With r²SCAN+rVV10, we obtain for iPrOH adsorbed on Ru(0001), with a quarter layer of O in hcp hollows (2×2) (coverage 0.99 × 10¹⁴ cm⁻², molecular state) a shortest bond from adsorbate O to surface Ru of 2.19 Å, a shortest hydrogen bond (O-H···O, from the adsorbate's H to the acceptor) of 2.26 Å and a largest change in C-O bond length on adsorption of 0.033 Å.

With ωB97M-V without VV10//ωB97X-D3(BJ), we obtain for gaseous BF3 (name: boron trifluoride) a dipole moment of 0.00 D and a mean static electronic polarizability of 2.41 Å³.

Calculations on wurtzite GaN doped with 33.3% La on the cation sites ((0001) layer biaxially strained by -3%, one Ga32La16N48 quasirandom cell, no configurational averaging) with DFT-LDA (remark: not checked against measurements; functionals disagree widely) yield an electromechanical coupling kt² of 0.0 %.

Calculations on an O atom (neighbours Ga at 1.94 Å (which has 4 O), Ga at 1.94 Å (4 O), Zn at 2.11 Å (4 O), In at 2.24 Å (5 O); 3.72 Å from the defect) at an O vacancy (charge +2; the missing O was bonded to 2 In, 1 Ga and 1 Zn; nearest metals Ga at 2.1 Å, In at 2.3 Å, Zn at 2.5 Å, In at 2.7 Å and Ga at 3.6 Å) in In-Ga-Zn oxide (amorphous, 1:3:2 metal atomic ratio) with r²SCAN (remark: such values missed their lab check; a learned potential made the glass; includes a lasting rearrangement of the glass) yield a quadrupole coupling C_Q of ¹⁷O of -2.38 MHz and a field-gradient asymmetry η of 0.49.

With HSE06 at r²SCAN's lattice, we obtain for C_{O}-Ca_{Hf} in monoclinic HfO2 (q = +2, 3-coordinate O site, point group C1) a mean distance from C to 2 O neighbours (for the defect's C) of 1.302 Å.

With HSE, we obtain for C interstitial near SiO2 on polar-face 4H-SiC (depth 0.5 Å in 4H-SiC, interface 1, (0001) Si-face 4H-SiC against SiO2, 2 C + 1 Si coordinated (charge +2), 1 C + 3 Si coordinated (charge -2)) (remark: one site in one model) a net spin moment (charge state +1) of 1 μB, a length of the C atom's shortest bond, to C (charge state +1) of 1.526 Å, an intrinsic atomic orbital (IAO) charge of the C atom (charge state +1) of -0.34 e and a largest Hirshfeld spin of one atom, on C (charge state +1) of 0.52 μB.

With HSE06//r²SCAN+rVV10, we obtain for a clean GaAs(110) slab (surface unit cell of 1.35 nm²) a highest occupied level of the slab's upper half (relative to vacuum) of -5.33 eV and a lowest unoccupied level of the slab's upper half (relative to vacuum) of -3.91 eV.

Calculations on the etch step (*Si)Si(OH)3 + HF(g) → *SiH + SiF(OH)3(g) (HF breaking the last Si-Si back bond; once the site has reacted with 2 H2O) on H-terminated Si(111) with one H per top-layer Si atom (surface unit cell of 1.15 nm²) with r²SCAN+rVV10 yield a zero-point correction to the activation barrier (from the adsorbed state) of -0.12 eV, a zero-point correction to the transition-state energy (relative to the separated reactants) of -0.03 eV, a zero-point correction to the adsorption energy before reaction of 0.1 eV and a zero-point correction to the reaction energy (from the separated reactants to the separated products) of 0.01 eV.

Calculations on the gas-phase reaction AlMe3 + HF → AlMe2F + CH4 with ωB97M-V//PBE0-D3(BJ) (remark: not checked against measurements; the reactants first form a complex; the barrier from the reactants' complex may be much higher) yield an activation enthalpy at 298 K (one step, from separated reactants) of -27.7 kJ/mol, a Gibbs energy of activation at 298 K and 1 bar (one step, from separated reactants) of 14 kJ/mol, a Gibbs energy of activation at 500 K and 1 bar (one step, from separated reactants) of 42 kJ/mol and a Gibbs energy of activation at 700 K and 1 bar (one step, from separated reactants) of 71 kJ/mol.

With r²SCAN, we obtain for a Zn atom (bonded to 5 O; to 4 O without the defect; 3.38 Å from the defect) at interstitial H (charge -1; as a hydroxyl; nearest metals Zn at 2.2 Å, Zn at 2.3 Å, In at 2.5 Å, Zn at 2.7 Å and Zn at 2.9 Å) in amorphous In-Ga-Zn oxide (In:Ga:Zn = 1:1:4) (remark: such values missed their lab check; a learned potential made the glass; metals trap two of the electrons, and in HSE06 such forms are almost never as stable as charge +1; includes a lasting rearrangement of the glass) a quadrupole coupling C_Q of ⁶⁷Zn of -12.2 MHz and a field-gradient asymmetry η of 0.86.

With rev-vdW-DF2, we obtain for Li adatom on a free-standing 1H-NbS2 monolayer with a V_S2 column vacancy (top and bottom S of the same column missing) (remark: the same calculation in r2SCAN+rVV10 missed its lab check) an energy relative to the free atom (at the transition state for passing through) of -0.76 eV, an energy relative to bulk Li (at the transition state for passing through) of 0.80 eV and an energy relative to an adatom on the pristine sheet (at the transition state for passing through) of 2.99 eV.

With HSE06 ΔSCF on r²SCAN+rVV10 geometries, we obtain for a surface Zn atom (bonded to 3 O, and to Br of the adsorbate; 1.4 Å below the adsorbate-free surface's top heavy atom; one of 2 alike) beside reacted HBr (split into Br (on Zn) and H (on O)) on hydroxylated w-ZnO(0001) with a bridging OH coverage of 5.6 nm⁻² (adsorbate coverage of 0.92 per nm²) (remark: its lab check passed, but had no case like this; the slab has an unscreened polarization field; the slab's own field lowers the top's lines by roughly 0.2 eV against the substrate's; its calibration, in a metal, may not carry over; other products may be lower) a core-level Zn 2p3/2 binding energy (from the vacuum level of the adsorbate-free surface, calibrated to one measured line) of 1024.62 eV.

With r²SCAN+rVV10, we obtain for one Ne atom in Si3N4 with an amorphous structure (at the bottleneck of one simulation cell, within a ring of 5 Si and 5 N, centered 1.69 Å from the nearest atom of the unperturbed glass, shortest contact Ne···N 2.07 Å) (remark: a learned potential made the glass) a length of the hop over the barrier of 4.1 Å, a largest net move of an atom of the glass in the hop over the barrier of 0.3 Å, a barrier of that single hop from its shallower side (at coarser settings) of 1.14 eV and a barrier of that single hop from its deeper side (at coarser settings) of 2.13 eV.

With PBEsol on HSE06 geometries, we obtain for N_{O}-Si_{In} in bixbyite In2O3 (space group Ia-3) (S = 1/2 center of charge +1 and roughly C1 symmetry, on the In site coordinated by 6 O at 2.19 Å on average) (remark: this charge is never the stable one) a net spin on all the In atoms of -0.01 electrons, a net spin on all the N atoms of 0.84 electrons, a net spin on all the O atoms of 0.17 electrons and a net spin on all the Si atoms of 0.00 electrons.

Calculations on Sb substituting for Si at the coincidence interface of B20 CoSi(001) with Ta-terminated WC-type TaN(0001) (lowest-energy site, one solute atom per 1.54 nm², 8:21 surface unit cell match, twist angle 0°, TaN strain -0.5% and -1.5%) with r²SCAN (remark: an idealized interface, with no sites tried inside the TaN; the host has moments that may be an artifact; the interface was relaxed in a higher electronic state) yield a shortest Sb-Co distance from the solute of 2.40 Å, a shortest Sb-Si distance from the solute of 2.84 Å, a shortest Sb-Ta distance from the solute of 2.89 Å, a Bader charge of the Sb solute of 0.08 e and a Voronoi volume of the Sb solute of 13.8 Å³.

Calculations on Si on Al's site in YAl3N4 (space group Cm) (an ordered alloy, on the 2a site with 4 N neighbours at a mean 1.96 Å) with r²SCAN yield a Bader charge of the Si atom (defect charge +1) of 3.11 e and a Bader charge of the Si atom (defect charge -1) of 1.73 e.